Calculated properties

We ran r2SCAN on Mo$_5$Cr$_3$N$_8$ [P3m1] and found that its formation energy is -0.48 eV per atom.

We ran r2SCAN on Sc4Mn4Si3Ge [Pm] and found that its formation energy is -0.67 eV per atom.

When Hf$_3$Zr$_3$GaBi$_2$ [P$\bar{6}$2m] is calculated with r2SCAN, the formation energy is -0.48 eV per atom.

When Y$_7$In$_2$Se$_3$ [C2/m] is calculated with r2SCAN, the formation energy is -1.13 eV per atom.

When InSn [Pmmn] is calculated with SevenNet-0 (machine-learned potential), the formation energy is 0.00 eV per atom.

We ran PET-OMat-S (machine-learned potential) on Co5Ni7B4 [P1] (remark: doubtful: the cells may differ in a second way, such as a distortion that only some of them made, so their differences needn't come from the stated change) and found that its formation energy is -0.17 eV per atom.

We ran LDA on magnesium germanide (Mg$_2$Ge) [P$\bar{6}$2m] and found that its formation energy is -0.19 eV per atom. In the lab, Mg2Ge (Fm-3m) shows a formation enthalpy of -115 kJ/mol, or -0.398 eV/atom.

When Mn12Ge2SnSi [Fm-3] is calculated with PBEsol, the formation energy is -0.07 eV per atom.